Calculated properties

Crystal & System & Theory & Shortest nonbonded O···O distance between adsorbate and surface [angstrom] & Largest change in O–O bond distance upon adsorption [angstrom] \\
\hline
O$_{3}$ on F-functionalized α-cristobalite SiO$_{2}$(101) (4.9 F per nm²) & 0.61 intact molecules per nm² & r2SCAN+rVV10 & 2.85 & 0.005 \\